Calculations on tetragonal Ga5InAg (space group P4/mmm) with r2SCAN-L yield a density of states within about 0.2 eV of the Fermi energy of 0.394 states/eV per atom.
Calculations on rhombohedral MgPbSSe (space group R3m) (R3m atomic arrangement with 50% mixed pairs) with r2SCAN meta-GGA yield a mean atomic volume of 23.4 Å^3/atom.